First-principles data

r²SCAN with HSE06 band edges predicts that Al on Si's site in GeSiO4 in P3121 (in the growth that favours it most) (remark: further charges may be stable) has a formation energy with the Fermi level at midgap of 0.99 eV.